crystal; case; method; remark; clamped-ion permittivity ε_∞,a; optical dielectric constant along the b axis; electronic (ion-clamped) permittivity along c
anatase TiO2 with 4 P for Ti and 1 Ti vacancy in 16 formula units; lowest arrangement found, stress-free, space group P1, the ideal anatase cell's axes a ≤ b; DFT (PBEsol); the same calculation in PBEsol on the r2SCAN+rVV10 structure missed its lab check; 5.00; 4.49; 4.47
perovskite SrZrO3 with 2 Ta for Zr and 1 Sr vacancy in 8 formula units; lowest arrangement found, stress-free, space group P1, pseudocubic axes a ≤ b ≤ c; DFT (LDA); the same calculation in PBEsol on the r2SCAN+rVV10 structure missed its lab check; 4.73; 4.71; 4.79